Calculated properties

Compound, Space group, Case, Theory, Surface energy per unit area [J/m²]
columbite Nb2CaO6, -, (3 1 1) surface plane, r²SCAN, 0.98
Sc2Al, P63/mmc, (0001) surface, r²SCAN+rVV10, 1.62
tetragonal Ga2Nb3, No. 127, (1 1 0) surface plane, r²SCAN, 2.65
PdGe2, Pnnm, (110) surface, r²SCAN, 0.84
orthorhombic GaPt2Sr3, No. 62, (1 0 3) surface plane, r²SCAN, 0.62
hexagonal Hf2Ge, No. 189, (30-31) surface plane, r²SCAN, 2.17
cubic perovskite CaCsF3, No. 221, (2 1 0) surface plane, r²SCAN, 0.63
fluorite-type CoSi2, No. 225, "(1 1 1) surface plane, spin polarization neglected", r²SCAN, 1.68
tetragonal Bi2Ni2Pr, No. 129, "(1 0 2) surface plane, spin polarization neglected", r²SCAN, 0.78
orthorhombic SnGa2O4, No. 40, (1 0 0) surface plane, r²SCAN, 0.75
monoclinic Zn16Hg8Mg8SeS31, No. 8, (1 1 -1) surface plane, r²SCAN, 0.47
LiZrGa2, P4/mmm, (311) surface, r²SCAN, 1.50
monoclinic SnNa2TeO6, No. 14, (1 0 -1) surface plane, r²SCAN, 1.40
Ti4TaIr, P4/mmm, (203) surface, r²SCAN, 2.27
monoclinic W15TaB16, No. 5, (0 1 0) surface plane, r²SCAN, 2.64
hexagonal ZrSbH, No. 187, (20-21) surface plane, r²SCAN, 1.22